First-principles data

Formula & Space group & Case & Functional & Result \\
\hline
S₂Se₄Sn₂V & Cm, no. 8 & - & PBE+D3(BJ) & lattice parameter a 19.58 Å; cell parameter along the b axis 3.641 Å; c lattice constant 5.671 Å; theoretical density 5.490 g/cm^3; nearest-neighbor distance averaged over all atoms 2.549 Å; cell angle beta (conventional cell) 90.46 degrees \\
Mo₂SeTe₇W₂ & Pm, no. 6 & -2% equibiaxial strain in (001) & PBE+D3(BJ) & distance from molybdenum to the furthest atom in its first coordination sphere 2.801 Å; out-of-plane strain ε⊥ for the (001) orientation 2.813 % \\